- C26H22Ag2F14O4S2 (P-1): r2SCAN+rVV10 mean Bader basin volume (Ag) 19.3 Å³, mean Bader basin volume (H) 6.4 Å³, mean Bader basin volume (C) 8.5 Å³, mean Bader basin volume (O) 15.2 Å³, mean Bader basin volume (S) 19.4 Å³, mean Bader basin volume (F) 14.9 Å³
- Al2CS (I-42d): DFT-r2SCAN mean Bader basin volume (Al) 5.0 Å³, mean Bader basin volume (C) 23.4 Å³, mean Bader basin volume (S) 27.4 Å³
- akimotoite (magnesium metasilicate) (R-3): DFT-r2SCAN mean Bader basin volume (Mg) 4.5 Å³, mean Bader basin volume (Si) 2.5 Å³, mean Bader basin volume (O) 12.2 Å³
- C7HClKNO4 (P2_1/c): r2SCAN+rVV10 mean Bader basin volume (K) 19.8 Å³, mean Bader basin volume (C) 7.8 Å³, mean Bader basin volume (O) 17.0 Å³, mean Bader basin volume (N) 20.8 Å³, mean Bader basin volume (H) 1.5 Å³, mean Bader basin volume (Cl) 27.8 Å³
- intermetallic Au8In2Sn (Immm): DFT-r2SCAN mean Bader basin volume (Au) 20.3 Å³, mean Bader basin volume (In) 17.6 Å³, mean Bader basin volume (Sn) 17.3 Å³
- rock-salt LaN (Fm-3m): DFT-r2SCAN mean Bader basin volume (La) 20.0 Å³, mean Bader basin volume (N) 17.3 Å³
- NiCo2Ti3(PO4)6 (R3): r2SCAN+U mean Bader basin volume (Ni) 8.5 Å³, mean Bader basin volume (Co) 10.7 Å³, mean Bader basin volume (Ti) 6.8 Å³, mean Bader basin volume (P) 2.8 Å³, mean Bader basin volume (O) 15.0 Å³
- YbGeF7 (P2_1): DFT-r2SCAN mean Bader basin volume (Yb) 11.6 Å³, mean Bader basin volume (Ge) 5.4 Å³, mean Bader basin volume (F) 13.8 Å³